{"compound": "the transition state of the gas-phase ligand exchange ZrCl4 + BBr3 → ZrBrCl3 + BBr2Cl", "system": "singlet path, step 1 of 2", "method": "ωB97X-D3(BJ)", "r(B–Cl) for the bond made in the reaction [Å]": 2.44, "Mayer bond index of the B-Cl bond that the reaction creates": 0.32}
{"compound": "intermediate of the gas-phase addition MoO2(acac)2 + BCl3 → MoO(BCl2O)(acac)2Cl", "system": "singlet, with both the old and the new bonds; acac: acetylacetonate", "method": "ωB97X-D3(BJ)", "boron–chlorine distance for the bond that the reaction cleaves [Å]": 2.03, "B-Cl MBO (bond broken on reaction)": 0.61, "r(Mo–Cl) for the bond made in the reaction [Å]": 2.53, "Mayer bond index of the Mo-Cl bond that the reaction creates": 0.73, "r(B–O) for the bond made in the reaction [Å]": 1.42, "Mayer bond index of the B-O bond that the reaction creates": 1.04}
{"compound": "the reactant complex of the gas-phase ligand exchange RhCl(CO)2 + BBr3 → RhBr(CO)2 + BBr2Cl", "system": "singlet", "method": "ωB97X-D3(BJ)", "r(B–Cl) for the bond made in the reaction [Å]": 3.50, "Mayer bond index of the B-Cl bond that the reaction creates": 0.00}
{"compound": "the transition state of the gas-phase addition MoO2(acac)2 + BCl3 → MoO(BCl2O)(acac)2Cl", "system": "singlet path, step 1 of 2; acac: acetylacetonate", "method": "ωB97X-D3(BJ)", "boron–chlorine distance for the bond that the reaction cleaves [Å]": 1.94, "B-Cl MBO (bond broken on reaction)": 0.76, "r(Mo–Cl) for the bond made in the reaction [Å]": 2.77, "Mayer bond index of the Mo-Cl bond that the reaction creates": 0.57, "r(B–O) for the bond made in the reaction [Å]": 1.45, "Mayer bond index of the B-O bond that the reaction creates": 0.95}
{"compound": "the reactant complex of the gas-phase ligand exchange RuHCl3 + BH3 → RuH2Cl2 + BH2Cl", "system": "singlet", "method": "ωB97X-D3(BJ)", "r(B–Cl) for the bond made in the reaction [Å]": 3.25, "Mayer bond index of the B-Cl bond that the reaction creates": 0.00}